When Na2PaNpTe4 (space group P2/m) is calculated with r2SCAN+rVV10, the plasma frequency is 0.87 eV, the rms Fermi velocity is 1.86 ×10⁵ m/s, the resistivity times mean free path is 129 ×10⁻¹⁶ Ω m², the lowest plasma frequency is 0.27 eV, the highest plasma frequency is 1.22 eV and the resistivity times mean free path along best axis is 72.4 ×10⁻¹⁶ Ω m².

When MgNiAs (space group P4/nmm) is calculated with r2SCAN, the plasma frequency is 4.01 eV, the rms Fermi velocity is 4.33 ×10⁵ m/s, the resistivity times mean free path is 13.8 ×10⁻¹⁶ Ω m², the lowest plasma frequency is 3.55 eV, the highest plasma frequency is 4.22 eV and the resistivity times mean free path along best axis is 12.5 ×10⁻¹⁶ Ω m².